First-principles data

crystal  symmetry  method  result
Ni₃Ti₃Te₂O₁₆  Cm, no. 8  r2SCAN+U  number of electrons in occupied 5p states per Te atom 1.2; centroid of the occupied Te 5p PDOS (E_VBM = 0) -6.13 eV; number of electrons in occupied 2p states per O atom 4.9; centroid of the occupied O 2p PDOS (E_VBM = 0) -3.13 eV
Hf2NiSi3  Fmmm  r2SCAN meta-GGA  number of electrons in occupied 5d states per Hf atom 3.3; barycentre of the filled part of the Hf 5d band referenced to the Fermi energy -3.12 eV; number of electrons in occupied 3d states per Ni atom 8.9; barycentre of the filled part of the Ni 3d band referenced to the Fermi energy -2.88 eV; number of electrons in occupied 3p states per Si atom 3.0; barycentre of the filled part of the Si 3p band referenced to the Fermi energy -4.76 eV
CeZnN2  R-3m  r2SCAN shifted to the HSE06 gap  long-wavelength refractive index 2.59; high-frequency relative permittivity 6.73; n at 589 nm 2.83; long-wavelength birefringence 0.024; birefringence value (Δn) at λ = 589 nm 0.032; threshold energy for direct absorption of 1 per micrometer 2.89 eV
C₁₄H₁₄AgClN₄O₆  C2/c, no. 15  r2SCAN+rVV10  formation energy per atom -0.17 eV/atom